Calculated properties

Formula; System; Functional; Remark; Energy change on ligand uptake [eV]
m-HfO2(-111), clean surface; reaction Hf* + Hdmae(g) → Hf(dmae)* + H* (on O) (dmae = 2-dimethylaminoethoxide) at a top Hf atom (originally bonded to 6 O), periodic surface cell, 1.31 nm² in area; r2SCAN+rVV10; not checked against measurements; -2.80
β-ZrF4 (100) facet; reaction Zr* + TMEDA(g) → Zr(TMEDA)* (TMEDA = tetramethylethylenediamine) at a top Zr atom (originally bonded to 6 F), periodic surface cell, 1.54 nm² in area; RPBE//r2SCAN+rVV10; not checked against measurements; 0.39
5-coordinate surface site on α-AlF3(01-12); reaction Al* + F* + Zn(C2H5)2(g) → Al(C2H5)* + ZnF(C2H5)(g) at a top Al atom (originally bonded to 5 F), periodic surface cell, 1.92 nm² in area; ωB97M-V//r2SCAN+rVV10; "not checked against measurements; a state may be metastable"; 1.29
fluorinated (0001)-oriented alpha-phase Al2O3, fluorine areal density 15.3×10¹⁴ cm⁻²; reaction Al(CH3)2* + F* + Al(CH3)3(g) → Al(CH3)3* + AlF(CH3)2(g) at a top Al atom (originally bonded to 3 O and 3 F), periodic surface cell, 1.37 nm² in area; r2SCAN+rVV10; not checked against measurements; 1.62
β-Ga2O3(010) slab with a fluorinated surface holding 11.6 F per nm²; reaction Ga(NMe2)2* + F* + HNMe2(g) → Ga(NMe2)3* + HF(g) at a top Ga atom (originally bonded to 3 F and 2 O), periodic surface cell, 1.37 nm² in area; r2SCAN+rVV10; "not checked against measurements; a state may be metastable; the surface is metastable, as it has a lower form"; 0.97
fluorinated bixbyite In2O3(111) with 3.4 F/nm²; reaction InCl* + F* + HCl(g) → InCl2* + HF(g) at a top In atom (originally bonded to 3 O and 3 F), periodic surface cell, 1.78 nm² in area; ωB97M-V//r2SCAN+rVV10; "not checked against measurements; a state may be metastable"; -0.36